Computed values

HSE06 (relaxed in HSE06) predicts that one added water molecule (whole or as two hydroxyls) in amorphous Ga-Zn oxide (Ga:Zn = 1:2) (at a site beside a void where it rests at charge 0 as two hydroxyls, with O bonded to Ga at 1.90 Å, Zn at 2.02 Å, Zn at 2.43 Å, and O bonded to Zn at 1.96 Å, Zn at 1.97 Å) (remark: a learned potential made the glass; not checked against measurements, and a related check on crystals missed; one site in one model) has an energy as two hydroxyls less that as the whole molecule of -0.35 eV.
HSE06+rVV10 on r²SCAN+rVV10 geometries predicts that one Ni atom on free-standing monolayer 1T-SnS2 with two S vacancies, one in each face and as close as they can be (where it lands, in a periodic sheet of 46 atoms) has a highest filled level relative to the vacuum (on the atom's side) of -6.39 eV and a lowest empty level relative to the vacuum (on the atom's side) of -4.79 eV.
r²SCAN+rVV10 predicts that the reaction [C4H9S]* + Ru(tmm)(CO)3 → [C4H9S]Ru(tmm)(CO)2* + CO (Ru(tmm)(CO)3 = tricarbonyl(trimethylenemethane)ruthenium) at a full inhibitor layer of butanethiol (bound by BuSH + OH* → C4H9S* + H2O; 3.3 per nm²) on a-HfO$_2$ (6.7 OH/nm²) (1.19 nm² cell) (remark: not checked against measurements; one patch of a glass that a learned potential made) has a reaction energy (from the separated reactants to the adsorbed products) of 0.32 eV and a reaction energy (from the separated reactants to the separated products) of 0.33 eV.
HSE06 predicts that buckhornite (Pb$_2$BiAuTe$_2$S$_3$) (r2SCAN structure, axes a < c < b) (remark: without dispersion, so weakly bound layers or chains may lie too far apart) has a mean Fermi velocity of 9.71 ×10⁵ m/s.